| crystal | system | theory | remark | result |
|---|---|---|---|---|
| isolated neutral Rb–Cs diatomic system | state: lowest found, energy reference: free atoms | scalar-relativistic ωB97M-V | not checked against measurements | energy relative to the separated atoms at R = 2.4 Å 3.345 eV; energy relative to the separated atoms at R = 2.6 Å 1.784 eV; energy relative to the separated atoms at R = 2.8 Å 0.912 eV; energy relative to the separated atoms at R = 3 Å 0.398 eV; energy relative to the separated atoms at R = 3.25 Å 0.000 eV; energy relative to the separated atoms at R = 3.5 Å -0.260 eV |
| isolated neutral F–Cr diatomic system | state: lowest found, energy reference: free atoms | scalar-relativistic Hartree-Fock | not checked against measurements | energy relative to the separated atoms at R = 1.5 Å -1.473 eV |
| an isolated pair of neutral Rh and Lu atoms | lowest electronic state found, relative to the separate atoms | scalar-relativistic LDA | not checked against measurements | energy relative to the separated atoms at R = 0.35 Å 10599.5 eV; energy relative to the separated atoms at R = 0.4 Å 7234.1 eV; energy relative to the separated atoms at R = 0.45 Å 5039.7 eV; energy relative to the separated atoms at R = 0.5 Å 3527.6 eV; energy relative to the separated atoms at R = 0.6 Å 1853.5 eV; energy relative to the separated atoms at R = 0.7 Å 1045.0 eV |
| isolated neutral B–Ne diatomic system | state: lowest found, energy reference: free atoms | scalar-relativistic LDA | not checked against measurements | energy relative to the separated atoms at R = 0.25 Å 790.4 eV; energy relative to the separated atoms at R = 0.3 Å 552.9 eV; energy relative to the separated atoms at R = 0.35 Å 405.6 eV; energy relative to the separated atoms at R = 0.4 Å 297.6 eV; energy relative to the separated atoms at R = 0.45 Å 217.7 eV; energy relative to the separated atoms at R = 0.5 Å 159.2 eV |
| isolated neutral Ne–Mg diatomic system | state: lowest found, energy reference: free atoms | scalar-relativistic Hartree-Fock | not checked against measurements | energy relative to the separated atoms at R = 0.8 Å 92.14 eV; energy relative to the separated atoms at R = 0.9 Å 55.27 eV; energy relative to the separated atoms at R = 1 Å 33.18 eV; energy relative to the separated atoms at R = 1.1 Å 20.14 eV; energy relative to the separated atoms at R = 1.2 Å 12.44 eV; energy relative to the separated atoms at R = 1.3 Å 7.874 eV |
| isolated neutral Se–Sn diatomic system | state: lowest found, energy reference: free atoms | scalar-relativistic r²SCAN | not checked against measurements | energy relative to the separated atoms at R = 2.2 Å -4.500 eV |
| isolated neutral Mn–Lu diatomic system | state: lowest found, energy reference: free atoms | scalar-relativistic CCSD(T) | not checked against measurements | energy relative to the separated atoms at R = 2.2 Å 0.726 eV |
| isolated neutral Ni–Pt diatomic system | state: lowest found, energy reference: free atoms | scalar-relativistic Hartree-Fock | not checked against measurements | energy relative to the separated atoms at R = 0.35 Å 7709.9 eV; energy relative to the separated atoms at R = 0.4 Å 5220.2 eV; energy relative to the separated atoms at R = 0.45 Å 3663.7 eV; energy relative to the separated atoms at R = 0.5 Å 2637.9 eV; energy relative to the separated atoms at R = 0.6 Å 1401.5 eV; energy relative to the separated atoms at R = 0.7 Å 760.0 eV |
| isolated neutral Ca–Te diatomic system | state: lowest found, energy reference: free atoms | scalar-relativistic r²SCAN | not checked against measurements | energy relative to the separated atoms at R = 1.2 Å 83.79 eV; energy relative to the separated atoms at R = 1.3 Å 57.06 eV; energy relative to the separated atoms at R = 1.4 Å 39.26 eV; energy relative to the separated atoms at R = 1.5 Å 26.95 eV; energy relative to the separated atoms at R = 1.6 Å 18.44 eV; energy relative to the separated atoms at R = 1.8 Å 7.582 eV |
| isolated neutral Rb–Os diatomic system | state: lowest found, energy reference: free atoms | scalar-relativistic ωB97M-V | not checked against measurements; lacks spin-orbit coupling, which matters here | energy relative to the separated atoms at R = 1.1 Å 144.6 eV; energy relative to the separated atoms at R = 1.2 Å 92.25 eV; energy relative to the separated atoms at R = 1.3 Å 59.43 eV; energy relative to the separated atoms at R = 1.4 Å 38.47 eV; energy relative to the separated atoms at R = 1.5 Å 24.66 eV; energy relative to the separated atoms at R = 1.6 Å 15.55 eV |
| isolated neutral Cu–Y diatomic system | state: lowest found, energy reference: free atoms | scalar-relativistic PBE0 | not checked against measurements | energy relative to the separated atoms at R = 0.25 Å 11431.0 eV; energy relative to the separated atoms at R = 0.3 Å 7385.5 eV; energy relative to the separated atoms at R = 0.35 Å 4929.4 eV; energy relative to the separated atoms at R = 0.4 Å 3440.9 eV; energy relative to the separated atoms at R = 0.45 Å 2454.5 eV; energy relative to the separated atoms at R = 0.5 Å 1789.8 eV |
| an isolated pair of neutral As and Pb atoms | lowest electronic state found, relative to the separate atoms | scalar-relativistic LDA | not checked against measurements; lacks spin-orbit coupling, which matters here | energy relative to the separated atoms at R = 1.8 Å 2.770 eV; energy relative to the separated atoms at R = 2 Å -1.491 eV; energy relative to the separated atoms at R = 2.2 Å -3.043 eV |